First-principles data

formula; symmetry; system; method; remark; result
a-In–Ga–Zn–O with cation ratio In:Ga:Zn = 3:1:2; -; "O atom (bonded to 2 In and 2 Zn; 3.54 Å from the defect) at an O vacancy (charge +2; the missing O was bonded to 3 In; nearest metals In at 2.1 Å, In at 2.2 Å, In at 2.6 Å, In at 2.7 Å and Zn at 3.6 Å)"; LAK on r2SCAN geometries; "such values missed their lab check; a learned potential made the glass"; ¹⁷O quadrupole coupling constant (C_Q) -1.93 MHz
Ru; P63/mmc; (20-23) surface, unreconstructed, terrace ending in a close pair of planes, vicinal to (10-11), second lowest-energy edge termination in PBEsol, whose least coordinated atom is Ru with 7 neighbours; LDA on rescaled PBEsol geometries; not checked against measurements; surface formation energy 3.74 J m-2